With HSE06, we obtain for the V_{N}–Ga_{Al} complex in 2H-AlN (charge +2, spin 1/2, about Cs symmetry, nucleus: Al with 4 N at 1.87 to 1.92 Å, 6.35 Å from the atom with the most spin, mean of 2 alike) (remark: rough, as it's sensitive to the k-mesh; the isotropic part lacks core polarization) an isotropic ²⁷Al hyperfine coupling a of 8.64 MHz and an axial ²⁷Al hyperfine coupling b (A∥ = a + 2b) of 0.46 MHz.
Calculations on the Si_{Al}–Si_{Al} complex in theta-Al2O3 (space group C2/m) (charge -1, spin 1/2, on the Al site with 4 O at a mean 1.77 Å and the Al site with 6 O at a mean 1.93 Å, about Cs symmetry, nucleus: Al with 4 O at 1.77 to 1.82 Å, 2.72 Å from the atom with the most spin, mean of 2 alike) with PBEsol on HSE06 geometries (remark: this charge is never the stable one; the isotropic part lacks core polarization) yield an isotropic ²⁷Al hyperfine coupling a of 91.2 MHz and an axial ²⁷Al hyperfine coupling b (A∥ = a + 2b) of 11.2 MHz.